We ran PBEsol on rhombohedral CsRb₂Ag₃BiSb in R3m and found that its average volume per atom is 34 Å³/atom.
When monoclinic C₆H₆Se₄ in P2₁ is calculated with rVV10, the effective mass of electrons is 2.36 m_0.
We ran LDA on cubic Nb₆MnTl in Pm3̄ and found that its density of states within about 0.2 eV of the Fermi energy is 0.717 states/eV per atom.
We ran r²SCAN on GeSc2S2Te2 in Pmm2 (at 0.5 GPa) (remark: doubtful) and found that its density of states within about 0.4 eV of the Fermi energy is 0.075 states/eV per atom.